HSE06 hybrid DFT gives Cu on Zn's site next to a vacancy of O in wurtzite ZnO (space group P63mc) (charge 0, spin 1/2, about Cs symmetry, nucleus: O with 4 Zn at 1.97 to 2.01 Å, 3.12 Å from the atom with the most spin) (remark: this charge is never the stable one) a ¹⁷O hyperfine coupling (Axx + Ayy + Azz)/3 of -1.77 MHz, a ¹⁷O anisotropic hfi parameter (A∥ − a)/2 of -1.09 MHz, a ∫(ρ↑ − ρ↓) dV over the atom's Voronoi cell of 0.005 electrons and a p-orbital spin population in the atom's PAW sphere of 0.004 electrons.
r2SCAN on HSE06 geometries gives rhenium incorporated on the tin sublattice in rutile tin dioxide (space group #136) (charge +2, spin 1/2, about D2h symmetry, nucleus: O with 3 Sn at 2.04 to 2.07 Å, 5.67 Å from the atom with the most spin, mean of 4 alike) (remark: in a test radical the isotropic part was over 25% off the all-electron value) a ¹⁷O hyperfine coupling (Axx + Ayy + Azz)/3 of -1.04 MHz and a ¹⁷O anisotropic hfi parameter (A∥ − a)/2 of -0.23 MHz.
r2SCAN on HSE06 geometries gives a complex of phosphorus incorporated on the silicon sublattice and hydrogen at an interstitial site in zircon-type ZrSiO₄ (charge -1, spin 1/2, about C1 symmetry, nucleus: O with 1 P at 1.58 Å and 2 Zr at 2.25 to 2.36 Å, 2.36 Å from the atom with the most spin) (remark: this charge is never the stable one; in a test radical the isotropic part was over 25% off the all-electron value) a ¹⁷O hyperfine coupling (Axx + Ayy + Azz)/3 of -1.11 MHz and a ¹⁷O anisotropic hfi parameter (A∥ − a)/2 of -1.24 MHz.
HSE06 hybrid DFT gives technetium incorporated on the aluminum sublattice in sapphire (alumina) (charge -1, spin 1/2, about C3 symmetry, nucleus: O with 3 Al at 1.81 to 1.98 Å and 1 Tc at 2.10 Å, 2.1 Å from the atom with the most spin, mean of 3 alike) a ¹⁷O hyperfine coupling (Axx + Ayy + Azz)/3 of -0.39 MHz, a ¹⁷O anisotropic hfi parameter (A∥ − a)/2 of -3.30 MHz, a ¹⁷O quadrupolar coupling constant CQ of 2.46 MHz, an EFG asymmetry parameter η of 0.35, a ∫(ρ↑ − ρ↓) dV over the atom's Voronoi cell of 0.023 electrons and a p-orbital spin population in the atom's PAW sphere of 0.008 electrons.
r2SCAN on HSE06 geometries gives N on O's site next to interstitial Na in α-quartz SiO2 (space group P3221) (charge -1, spin 1/2, about C1 symmetry, nucleus: O with 2 Si at 1.60 to 1.66 Å, 1.66 Å from the atom with the most spin) (remark: this charge is never the stable one; in a test radical the isotropic part was over 25% off the all-electron value) a ¹⁷O hyperfine coupling (Axx + Ayy + Azz)/3 of -32.8 MHz and a ¹⁷O anisotropic hfi parameter (A∥ − a)/2 of -4.16 MHz.
PBEsol on HSE06 geometries gives a complex of tin incorporated on the hafnium sublattice and tin incorporated on the hafnium sublattice in baddeleyite-type hafnium oxide (charge -1, spin 1/2, about C1 symmetry, nucleus: O with 3 Hf at 2.14 to 2.19 Å and 1 Sn at 2.30 Å, 2.3 Å from the atom with the most spin) (remark: this charge is never the stable one) a ¹⁷O hyperfine coupling (Axx + Ayy + Azz)/3 of -90.3 MHz, a ¹⁷O anisotropic hfi parameter (A∥ − a)/2 of -12.3 MHz, a ¹⁷O quadrupolar coupling constant CQ of -1.14 MHz and a ∫(ρ↑ − ρ↓) dV over the atom's Voronoi cell of 0.096 electrons.
DD-PBE0 on HSE06 geometries gives a complex of fluorine incorporated on the oxygen sublattice and tantalum incorporated on the hafnium sublattice in ordered Hf₀.₅Zr₀.₅O₂ (space group #7) (polar orthorhombic phase, Hf and Zr in alternate (001) planes, charge -1, spin 1/2, on the O site with 2 Hf and 2 Zr at a mean 2.19 Å, about C1 symmetry, nucleus: O with 1 Ta at 2.09 Å, 2 Zr at 2.09 to 2.10 Å and 1 Hf at 2.48 Å, 2.09 Å from the atom with the most spin) (remark: this charge is never the stable one) a ¹⁷O hyperfine coupling (Axx + Ayy + Azz)/3 of -1.28 MHz, a ¹⁷O anisotropic hfi parameter (A∥ − a)/2 of -5.65 MHz, a ¹⁷O quadrupolar coupling constant CQ of -1.89 MHz and a ∫(ρ↑ − ρ↓) dV over the atom's Voronoi cell of 0.058 electrons.
DD-PBE0 on HSE06 geometries predicts that a complex of aluminum incorporated on the germanium sublattice and nitrogen incorporated on the oxygen sublattice in rutile germanium dioxide (charge +1, spin 1/2, about C1 symmetry, nucleus: O with 3 Ge at 1.85 to 1.92 Å, 2.5 Å from the atom with the most spin) (remark: this charge is never the stable one) has a ¹⁷O hyperfine coupling (Axx + Ayy + Azz)/3 of -5.02 MHz, a ¹⁷O anisotropic hfi parameter (A∥ − a)/2 of -3.21 MHz, a ¹⁷O quadrupolar coupling constant CQ of 7.78 MHz and a ∫(ρ↑ − ρ↓) dV over the atom's Voronoi cell of 0.015 electrons.
PBEsol on HSE06 geometries gives Si on Zr's site next to a vacancy of O in monoclinic ZrO2 (space group P21/c) (charge -1, spin 1/2, on the O site with 3 Zr at a mean 2.09 Å, about C1 symmetry, nucleus: O with 1 Si at 1.69 Å and 2 Zr at 2.10 to 2.22 Å, 1.69 Å from the atom with the most spin) a ¹⁷O hyperfine coupling (Axx + Ayy + Azz)/3 of -23.5 MHz, a ¹⁷O anisotropic hfi parameter (A∥ − a)/2 of -5.39 MHz, a ¹⁷O quadrupolar coupling constant CQ of -2.75 MHz and a ∫(ρ↑ − ρ↓) dV over the atom's Voronoi cell of 0.038 electrons.
HSE06 hybrid DFT gives a complex of phosphorus incorporated on the silicon sublattice and silicon on the hafnium site in hafnon (hafnium silicate) (charge 0, spin 1/2, about C1 symmetry, nucleus: O with 1 Si at 1.59 Å and 1 Hf at 2.07 Å, 2.33 Å from the atom with the most spin) a ¹⁷O hyperfine coupling (Axx + Ayy + Azz)/3 of -21.2 MHz, a ¹⁷O anisotropic hfi parameter (A∥ − a)/2 of -4.74 MHz, a ¹⁷O quadrupolar coupling constant CQ of -2.85 MHz, an EFG asymmetry parameter η of 0.75, a ∫(ρ↑ − ρ↓) dV over the atom's Voronoi cell of 0.033 electrons and a s contribution to the site's PAW-sphere spin magnetisation of 0.002 electrons.
DD-PBE0 on HSE06 geometries predicts that manganese incorporated on the titanium sublattice in anatase (titanium dioxide) (charge -2, spin 5/2, about D2d symmetry, nucleus: O with 2 Ti at 1.86 to 1.87 Å and 1 Mn at 2.19 Å, 2.19 Å from the atom with the most spin, mean of 2 alike) has a ¹⁷O hyperfine coupling (Axx + Ayy + Azz)/3 of -7.65 MHz, a ¹⁷O anisotropic hfi parameter (A∥ − a)/2 of -1.17 MHz and a ∫(ρ↑ − ρ↓) dV over the atom's Voronoi cell of 0.052 electrons.
DD-PBE0 on HSE06 geometries predicts that nickel incorporated on the silicon sublattice in sinoite (disilicon dinitride oxide) (charge 0, spin 2, about C1 symmetry, nucleus: O with 2 Si at 1.61 to 1.63 Å, 3.77 Å from the atom with the most spin) has a ¹⁷O hyperfine coupling (Axx + Ayy + Azz)/3 of -3.07 MHz, a ¹⁷O anisotropic hfi parameter (A∥ − a)/2 of -1.04 MHz, a ¹⁷O quadrupolar coupling constant CQ of -5.33 MHz and a ∫(ρ↑ − ρ↓) dV over the atom's Voronoi cell of 0.020 electrons.
DD-PBE0 on HSE06 geometries predicts that vanadium (V, which isn't a vacancy) on Ti's site in tetragonal SrTiO3 (space group I4/mcm) (charge -1, spin 1, about C1 symmetry, nucleus: O with 1 Ti at 1.88 Å, 1 V at 1.99 Å and 3 Sr at 2.66 to 2.76 Å, 1.99 Å from the atom with the most spin, mean of 2 alike) (remark: some of the distortion may be the host's own) has a ¹⁷O hyperfine coupling (Axx + Ayy + Azz)/3 of 3.31 MHz, a ¹⁷O anisotropic hfi parameter (A∥ − a)/2 of -0.89 MHz, a ¹⁷O quadrupolar coupling constant CQ of -1.09 MHz and a ∫(ρ↑ − ρ↓) dV over the atom's Voronoi cell of 0.007 electrons.
PBEsol on HSE06 geometries predicts that F on O's site next to Fe on Ga's site in beta-Ga2O3 (space group C2/m) (charge +1, spin 5/2, on the O site with 3 Ga at a mean 1.91 Å and the Ga site with 6 O at a mean 2.00 Å, about C1 symmetry, nucleus: O with 3 Ga at 1.87 to 2.14 Å and 1 Fe at 2.02 Å, 2.02 Å from the atom with the most spin) has a ¹⁷O hyperfine coupling (Axx + Ayy + Azz)/3 of -10.0 MHz, a ¹⁷O anisotropic hfi parameter (A∥ − a)/2 of -2.81 MHz, a ¹⁷O quadrupolar coupling constant CQ of -2.52 MHz and a ∫(ρ↑ − ρ↓) dV over the atom's Voronoi cell of 0.116 electrons.
r2SCAN on HSE06 geometries predicts that a complex of boron incorporated on the magnesium sublattice and titanium incorporated on the magnesium sublattice in B1 magnesium oxide (charge 0, spin 3/2, about C1 symmetry, nucleus: O with 1 B at 1.54 Å and 5 Mg at 2.08 to 2.33 Å, 4.44 Å from the atom with the most spin) (remark: a state with opposed spins is lower; the ground state is unsure; in a test radical the isotropic part was over 25% off the all-electron value) has a ¹⁷O hyperfine coupling (Axx + Ayy + Azz)/3 of -23.8 MHz and a ¹⁷O anisotropic hfi parameter (A∥ − a)/2 of -2.02 MHz.